| Formula | Space group | System | Functional | Remark | Result |
|---|---|---|---|---|---|
| Ti8C4N | No. 166 | Mo_Ti (4-fold site), 1 in 16 | r²SCAN | - | density of states N(E) averaged over approximately E_F ± 0.4 eV 0.462 states/eV per atom |
| ReWMoTaSe8 | No. 25 | - | PBEsol+SOC | doubtful: it includes the strain energy of another functional's geometry | energy relative to the composition-weighted average of TaMo2ReSe8 and TaW2ReSe8 in their Pmm2 forms 0.205 meV atom⁻¹ |
| Al3CoRhRu | No. 156 | (11-20) facet, 4.1 Å film | GGA-PBEsol | - | magnetic moment 0.23 μB per atom |
| GaAlB2P4 | Cm | (010) surface, 8.7 Å film | HSE | - | VBM depth below vacuum 5.89 eV |
| Ga2In6Sr | No. 123 | neutral C_i, 36-atom cell, from the pure elements | PET-OMat-S (machine-learned potential) | doubtful: it relaxed to a cell whose proportions differ from the given one's by over 8% | energy of formation 2.50 eV |
| PtNb2Si2 | No. 127 | neutral V_Si, 30-atom cell, from the pure elements | vdW-DF2 | doubtful: it includes the strain energy of another functional's geometry | energy of formation 0.02 eV |
| cabriite (SnCuPd2) | - | - | SCAN+rVV10 | - | density of states N(E) averaged over approximately E_F ± 0.4 eV 0.444 states/eV per atom |
| Sr4Zn2As2BiSb | Cm | - | PET-OMat-S+D3(BJ) (machine-learned potential) | - | polycrystalline shear modulus in the Voigt-Reuss-Hill approximation 26.18 GPa; VRH-averaged elastic modulus E 63.62 GPa; largest normal-mode wavenumber at the simulation cell's Brillouin-zone center 222.7 cm^-1; energy relative to the composition-weighted average of Sr2ZnAsBi and Sr2ZnAsSb in their Cmc21 forms 0.902 meV atom⁻¹; ν_VRH 0.215; polycrystalline P-wave velocity 3.656 km s⁻¹ |
| YMg5 | No. 123 | - | HISS | - | calculated band gap 0.00 eV |
| Hf5In | P-62m | (10-10) surface, 4.7 Å film | MACE-MPA-0 (machine-learned potential) | - | specific surface energy 1.91 J/m^2 |
| Ru7Ba2O18 | No. 2 | - | SOGGA | doubtful: it includes the strain energy of another functional's geometry | E_form -1.38 eV per atom |
| AlGaCu4TiSc | No. 123 | Ge_Al, 1 in 4 | LDA | doubtful: it includes the strain energy of another functional's geometry | substitution energy E_sub 0.65 eV |
| Pb5S2SeTe2 | No. 12 | - | PET-OMAD-S (machine-learned potential) | - | volume per atom 29.2 Å³ per atom |
| ordered Mg0.875Zn0.125O | No. 8 | F_O (site 3 of 8), 1 in 32 | r2SCAN+D3(BJ) | doubtful: it includes the strain energy of another functional's geometry | substitution energy E_sub 1.19 eV |
| scheelite-type MoSrO4 | No. 88 | Rh_Mo, 12.5% Rh | r²SCAN | - | M_tot per cell 1 Bohr magnetons; maximum site-projected spin moment 0.382 Bohr magnetons |
| HgNaPS4 | No. 82 | (100) facet, 15.9 Å film | GGA-PBEsol | doubtful: the cells may differ in a second way, such as a distortion that only some of them made, so their differences needn't come from the stated change | calculated direct band gap 2.347 eV |
| AlZnNi4Hf2 | No. 164 | - | HSE | - | density of states N(E) averaged over approximately E_F ± 0.4 eV 0.466 states/eV per atom |
| Sn2TiO4 | P42/mbc | As substituting for O (next to 1 Sn and 2 Ti), 1 in 16 | r²SCAN | - | M_tot per cell 1 Bohr magnetons; maximum site-projected spin moment 0.267 Bohr magnetons |
| V2Mg3O8 | No. 166 | - | r²SCAN | - | E_form -2.73 eV per atom |
| Pt2Al3 | P-3m1 | Ir substituting for Al (11-fold site), 1 in 27 | GGA-PBEsol | - | density of states N(E) averaged over approximately E_F ± 0.4 eV 0.259 states/eV per atom |
| AgPd3Se6 | No. 146 | Te_Se (site 1 of 2), 1 in 24 | PET-OMAD-S (machine-learned potential) | - | substitution energy E_sub 0.06 eV |
| TaZr5Ge4 | No. 83 | Si_Ge, 1 in 12 | GGA-PBEsol | - | substitution energy E_sub -0.18 eV |
| Nb2HfGe | No. 63 | (001) facet, 8.1 Å film | GGA-PBEsol | - | work function Φ 4.26 eV |
| Zn2HgCd3Te6 | No. 1 | neutral V_Te (site 2 of 6), 36-atom cell, from the pure elements | r²SCAN | - | energy of formation 1.98 eV |
| Ga2CuAu2 | No. 42 | - | PET-OMat-S (machine-learned potential) | - | volume per atom 16.6 Å³ per atom |
| Ti3Sb | No. 140 | (101) facet, 7.0 Å film | GGA-PBEsol | - | density of states N(E) averaged over approximately E_F ± 0.2 eV 1.229 states/eV per atom |
| InTlF3 | No. 139 | (100) facet, 8.6 Å film | r²SCAN | - | VBM depth below vacuum 5.82 eV |
| Sc4IrCu2In | R-3m | (11-20) surface, 4.6 Å film | GGA-PBEsol | - | specific surface energy 1.31 J/m^2 |
| VMoW2Te8 | No. 156 | Sb_Te (site 3 of 8), 1 in 24 | SCAN+rVV10 | - | M_tot per cell 4 Bohr magnetons; maximum site-projected spin moment 1.446 Bohr magnetons |
| Sn2HgSr4 | No. 166 | Sb_Sn, 1 in 8 | r²SCAN | - | lattice parameter along the a axis 5.665 Å; cell parameter along the c axis 27.76 Å; average distance from the impurity site to the 8 nearest atoms 3.481 Å; per-atom volume change ΔV/V_0 -0.711 % |
| ZnCa5O6 | No. 12 | Ga_Zn, 1 in 4 | r²SCAN | - | lattice parameter along the a axis 5.784 Å; cell length b 10.03 Å; cell parameter along the c axis 5.776 Å; average distance from the impurity site to the 6 nearest atoms 2.367 Å; per-atom volume change ΔV/V_0 0.818 % |
| Mn3FeSi4 | R3 | - | r²SCAN | - | density of states N(E) averaged over approximately E_F ± 0.4 eV 0.416 states/eV per atom; spin polarization near the Fermi level -43.97 %; maximum site-projected spin moment 2.207 Bohr magnetons |